DFT results

When TaNbIr₂ in P4/mmm is calculated with r2SCAN, the ε″ (interband, 0.5 eV) is 40, the ε″ (interband, 0.75 eV) is 23, the ε″ (interband, 1 eV) is 12, the ε″ (interband, 1.25 eV) is 6.2, the ε″ (interband, 1.5 eV) is 5.7 and the ε″ (interband, 2 eV) is 18. We ran r2SCAN on Y₃NiPt₂Pb₃ in P6̄2m and found that its average QTAIM charge of Y is 1.73 e, its average QTAIM charge of Ni is -0.56 e, its average QTAIM charge of Pt is -1.76 e and its average QTAIM charge of Pb is -0.37 e. When MgFeCoP2 in I-4m2 is calculated with r2SCAN, the real part ε1 of the complex permittivity for 633 nm light is -4.8 and the imaginary part of the relative permittivity at 633 nm is 19. When BaIn₄ in I4/mmm is calculated with r2SCAN, the volume per atom is 30.3 Å³ per atom. When Zn₂MnNbO₆ in P1 is calculated with r²SCAN+U, the net magnetic moment μ is 0.00 μ_B/atom. We ran r²SCAN+rVV10 on C2H4N12 in P21/c and found that its elastic stiffness constant C44 is 12.5 GPa, its elastic stiffness constant C55 is 17.4 GPa, its elastic stiffness constant C66 is 15.8 GPa, its elastic stiffness constant C15 is -5.7 GPa, its elastic stiffness constant C25 is 7.4 GPa and its elastic stiffness constant C35 is -11.0 GPa. We ran r²SCAN+rVV10 on RbLaTiSe4 in P21/m and found that its electron density-of-states effective mass is 3.9 m₀, its effective density of states at the conduction band edge at 300 K is 1.9e+20 per cm³, its energy offset of the second conduction band from the first is 0.07 eV, its hole eff. mass is 1.0 m₀, its mdh* is 2.3 m₀ and its effective DOS Nv (T = 300 K) is 8.5e+19 per cm³. We ran r²SCAN+rVV10 on C₁₀H₅F₄MnO₂ in P1̄ and found that its elastic stiffness constant C45 is 0.1 GPa, its elastic stiffness constant C46 is 0.0 GPa and its elastic stiffness constant C56 is -1.5 GPa.